Computed values

## Ca6FO5 (C2/m, No. 12), (010) surface plane, 10.1 Å thick film
r²SCAN results
work function: 3.05 eV

## AuY3Zn2 (P-3m1, No. 164)
BEEF-vdW results
density of states within about 0.4 eV of the Fermi level: 0.874 states/eV per atom

## AgNiO2 (C2/m, No. 12), (100) surface plane, 15.6 Å thick film
r²SCAN results
remark: doubtful: the cells may be in different spin or electronic states, so their differences needn't come from the stated change
surface energy: -0.18 J/m²

## CHf5N5Ti (Pm, No. 6), neutral nitrogen vacancy (VN) (site 1 of 5), 24 atoms/cell
HSE06 results
density of states within about 0.4 eV of the Fermi level: 0.265 states/eV per atom

## CrVMoO7 (P-1), Mn substituting for Cr, 1 in 4
HSE06 results
calculated widest gap near the Fermi level: 2.806 eV
calculated gap between filled and empty levels: 2.806 eV
net spin moment of the cell: 13 μB
largest spin moment on one atom: 3.468 μB

## YRuSn2 (Cmcm), (001) surface, 3.7 Å film
PBEsol results
surface energy: 1.39 J/m²

## FePt4Zn (P4/mmm, No. 123), (110) surface plane, 7.7 Å thick film
PBEsol+DMFT results
largest lasting moment of a d shell in the paramagnet: 2.976 μB
largest instantaneous moment of a d shell: 3.111 μB

## Ga5AlAs2Sb4 (Pmm2), neutral As-on-Ga antisite (site 1 of 5), 24-atom cell
GAM results
net spin moment of the cell: 0.000 μB
largest spin moment on one atom: 0.000 μB

## Hf2Se6Ta, neutral tantalum on the hafnium site (TaHf) in a sheet, 36-atom supercell, referenced to the pure elements
r²SCAN results
formation energy: 1.83 eV

## MoSeTe (Imm2)
HSE06 results
calculated widest gap near the Fermi level: 1.205 eV
calculated gap between filled and empty levels: 1.205 eV

## BiLaPd6 (P4/mmm, No. 123), lithium-for-palladium substitution (LiPd) (next to 4 La and 8 Pd), site fraction 1/24
PBEsol results
density of states within about 0.4 eV of the Fermi level: 0.346 states/eV per atom

## chalcopyrite AgAlS2, mercury-for-silver substitution (HgAg), site fraction 1/8
HSE06 results
remark: doubtful: it includes the strain energy of another functional's geometry
substitution energy: 1.68 eV

## Ti2Ni2GeSi (Pmc21), (010) surface, 14.0 Å film
vdW-DF-cx results
remark: doubtful: it includes the strain energy of another functional's geometry
surface energy: 2.74 J/m²

## GaNiTa, film, in (110) orientation,, thickness ~12 Å, Sn replacing the outermost Ga atoms
HSE06 results
density of states within about 0.2 eV of the Fermi level: 0.522 states/eV per atom

## Cu2NiPt (I-4m2, No. 119)
EAM (force field) results
bulk modulus: 177 GPa

## AgAu2 (Pnma, No. 62), (100) surface plane, 5.8 Å thick film
HISS results
density of states within about 0.2 eV of the Fermi level: 0.243 states/eV per atom

## AuIr2Zn4 (Cmmm, No. 65), aluminum-for-zinc substitution (AlZn) (11-fold site), site fraction 1/16
HSE12 results
density of states within about 0.4 eV of the Fermi level: 0.186 states/eV per atom

## Cs2Ge3Te5 (C2/m, No. 12)
r²SCAN results
shortest distance between two atoms: 2.647 Å

## Al4Co2NbRu3 (P4mm, No. 99), neutral ruthenium vacancy (VRu) (next to 8 Al, 1 Co and 5 Ru), 40 atoms/cell
r²SCAN+rVV10 results
density of states within about 0.4 eV of the Fermi level: 0.511 states/eV per atom

## SrLaY2Co (P4/mmm)
r²SCAN results
lattice constant a: 5.548 Å
lattice constant c: 5.350 Å

## ordered Sn0.5Si0.5C (R3m, No. 160)
r²SCAN+D3(BJ) results
density of states within about 0.4 eV of the Fermi level: 0.073 states/eV per atom

## GeMg2O4 (Fd-3m, No. 227), sulfur-for-oxygen substitution (SO), site fraction 1/32
HSE06 results
calculated widest gap near the Fermi level: 3.855 eV
calculated gap between filled and empty levels: 3.855 eV
experiment: GeMg2O4 (spinel, Fd-3m): optical gap = 5.1 eV (film, spectroscopic ellipsometry)

## F6PbPd (R-3m, No. 166), (11-20) surface plane, 11.0 Å thick film
r²SCAN+rVV10 results
electron affinity: 7.18 eV

## ordered YTa0.5Nb0.5N2O (C2, No. 5)
PBEsol results
mean electron effective mass: 0.40 electron masses

## Mn3Co4Ni5 (Amm2), neutral Mn vacancy (next to 6 Co and 6 Ni), 24-atom cell
HSE06 results
density of states within about 0.4 eV of the Fermi level: 0.312 states/eV per atom
spin polarisation near the Fermi level: -29.16 %
net spin moment of the cell: 40.79 μB
largest spin moment on one atom: 3.792 μB

## CCdN2 (R-3m, No. 166), tin-for-cadmium substitution (SnCd), site fraction 1/8
PET-OMat-S (machine-learned potential) results
substitution energy: 0.63 eV

## MnO4Rb (Pnma, No. 62), (001) surface plane, 3.8 Å thick film
r²SCAN+SOC results
remark: doubtful: it includes the strain energy of another functional's geometry
surface energy: 0.14 J/m²

## O4SnSr2 (Cmce, No. 64), cadmium-for-tin substitution (CdSn), site fraction 1/4
r²SCAN results
net spin moment of the cell: 2 μB
largest spin moment on one atom: 0.313 μB

## Fe (R-3m, No. 166), (0001) surface plane, 7.7 Å thick film
AM05 results
density of states within about 0.2 eV of the Fermi level: 1.474 states/eV per atom
spin polarisation near the Fermi level: 7.49 %
largest spin moment on one atom: 1.278 μB

## InIr2O7Y (Imma, No. 74)
PBEsol results
mean distance from In to its 8 nearest neighbours: 2.342 Å

## MgCu6Al (P-6m2), neutral Mg-on-Cu antisite (site 2 of 2), 24-atom cell, from the pure elements
AM05 results
remark: doubtful: it includes the strain energy of another functional's geometry
formation energy: 0.56 eV

## ordered CdS0.6Te0.4 (Imm2, No. 44)
r²SCAN results
formation energy: -0.69 eV per atom